{"compound": "K2ScRuO6", "space_group": "No. 225", "system": "neutral scandium-on-ruthenium antisite defect (Sc(Ru)), 40-atom supercell, referenced to the pure elements", "method": "mBEEF", "remark": "doubtful: it includes the strain energy of another functional's geometry", "ΔEf [eV]": -0.8}
{"compound": "Mg5MnPt6", "space_group": "No. 71", "system": "neutral platinum vacancy defect (Vac(Pt)) (next to 7 Mg, 1 Mn and 4 Pt), 24-atom supercell, referenced to the pure elements", "method": "r²SCAN", "ΔEf [eV]": 2.1}
{"compound": "Nb2MoRu", "space_group": "No. 123", "system": "neutral niobium vacancy defect (Vac(Nb)), 32-atom supercell, referenced to the pure elements", "method": "r²SCAN", "ΔEf [eV]": 3.8}
{"compound": "Ag3Zn3Al", "space_group": "P63/m", "system": "neutral Al-on-Zn antisite, 28-atom cell, from the pure elements", "method": "DFT-LDA", "remark": "doubtful: it includes the strain energy of another functional's geometry", "ΔEf [eV]": 0.0}
{"compound": "Ti5MoZn4", "space_group": "No. 123", "system": "neutral molybdenum-on-titanium antisite defect (Mo(Ti)) (site 3 of 3), 40-atom supercell, referenced to the pure elements", "method": "r2SCAN+rVV10+SOC", "remark": "doubtful: it includes the strain energy of another functional's geometry", "ΔEf [eV]": 0.4}
{"compound": "TaNb3Al12", "space_group": "P2/m", "system": "neutral Nb-on-Al antisite (site 6 of 6), 32-atom cell, from the pure elements", "method": "MACE-MPA-0 (machine-learned potential)", "ΔEf [eV]": 1.9}
{"compound": "In5GaAs3Sb3", "space_group": "P3m1", "system": "neutral In vacancy (site 5 of 5), 36-atom cell, from the pure elements", "method": "optPBE-vdW", "remark": "doubtful: it includes the strain energy of another functional's geometry", "ΔEf [eV]": 1.2}
{"compound": "Cd2HgTe3", "space_group": "P3m1", "system": "neutral Hg vacancy (site 1 of 2), 36-atom cell, from the pure elements", "method": "SevenNet-l3i5 (machine-learned potential)", "ΔEf [eV]": 0.8}
{"compound": "La2Au3AgSi4", "space_group": "P-4m2", "system": "neutral Si vacancy (site 2 of 3), 30-atom cell, from the pure elements", "method": "GGA-PBEsol", "ΔEf [eV]": 0.5}
{"compound": "La8Ge5Sb", "space_group": "No. 82", "system": "neutral germanium vacancy defect (Vac(Ge)) (site 2 of 2), 28-atom supercell, referenced to the pure elements", "method": "r²SCAN", "ΔEf [eV]": 3.1}
{"compound": "K2CdSn", "space_group": "Cmcm", "system": "neutral Cd vacancy, 32-atom cell, from the pure elements", "method": "GGA-PBEsol", "remark": "doubtful: it includes the strain energy of another functional's geometry", "ΔEf [eV]": 1.1}
{"compound": "B6P3AsSb2", "space_group": "Cm", "system": "neutral P-on-B antisite (next to 4 P), 36-atom cell, from the pure elements", "method": "PET-OMat-S (machine-learned potential)", "ΔEf [eV]": 1.9}
{"compound": "PtPdTe3Se", "system": "neutral selenium vacancy defect (Vac(Se)) in a sheet, 24-atom supercell, referenced to the pure elements", "method": "vdW-DF-C09", "remark": "doubtful", "ΔEf [eV]": 0.9}
{"compound": "YSc5AlN7", "space_group": "No. 8", "system": "neutral nitrogen vacancy defect (Vac(N)) (site 1 of 7), 28-atom supercell, referenced to the pure elements", "method": "HSE", "remark": "doubtful: it includes the strain energy of another functional's geometry", "ΔEf [eV]": 4.0}
{"compound": "Hf2ZrGeO8", "space_group": "No. 121", "system": "neutral native hafnium interstitial (Hf(i)), 24-atom supercell, referenced to the pure elements", "method": "r²SCAN", "remark": "doubtful", "ΔEf [eV]": 4.1}
{"compound": "Zr3IrN", "space_group": "No. 63", "system": "neutral zirconium-on-iridium antisite defect (Zr(Ir)), 30-atom supercell, referenced to the pure elements", "method": "GGA-PBEsol", "ΔEf [eV]": 2.8}
{"compound": "Hf2TiInN", "space_group": "No. 123", "system": "neutral titanium vacancy defect (Vac(Ti)), 30-atom supercell, referenced to the pure elements", "method": "GGA-PBEsol", "ΔEf [eV]": 1.9}
{"compound": "YAuAgAl", "space_group": "No. 216", "system": "neutral gold-on-aluminum antisite defect (Au(Al)), 32-atom supercell, referenced to the pure elements", "method": "DFT-LDA", "remark": "doubtful: it includes the strain energy of another functional's geometry", "ΔEf [eV]": 0.2}
{"compound": "BaBe2ZnB2O6F2", "space_group": "No. 147", "system": "neutral zinc-on-beryllium antisite defect (Zn(Be)), 42-atom supercell, referenced to the pure elements", "method": "GGA-PBEsol", "ΔEf [eV]": 3.6}
{"compound": "CoNiCu", "space_group": "P4mm", "system": "neutral Co vacancy (next to 4 Co and 8 Cu), 54-atom cell, from the pure elements", "method": "PET-OMat-S (machine-learned potential)", "ΔEf [eV]": 1.0}
{"compound": "NaAu3TiTe4", "space_group": "No. 215", "system": "neutral sodium-on-gold antisite defect (Na(Au)), 36-atom supercell, referenced to the pure elements", "method": "r²SCAN", "ΔEf [eV]": -1.2}
{"compound": "Zr2WMoC4", "space_group": "P2/m", "system": "neutral Zr-on-W antisite, 32-atom cell, from the pure elements", "method": "r²SCAN", "ΔEf [eV]": -1.8}
{"compound": "Al7PAs6", "space_group": "No. 160", "system": "neutral arsenic vacancy defect (Vac(As)) (site 6 of 6), 42-atom supercell, referenced to the pure elements", "method": "DFT-LDA", "remark": "doubtful: it includes the strain energy of another functional's geometry", "ΔEf [eV]": 4.2}
{"compound": "ordered Cd0.8Hg0.2S0.4Se0.6", "space_group": "No. 8", "system": "neutral native selenium interstitial (Se(i)), 30-atom supercell, referenced to the pure elements", "method": "PET-OMat-S (machine-learned potential)", "ΔEf [eV]": 1.4}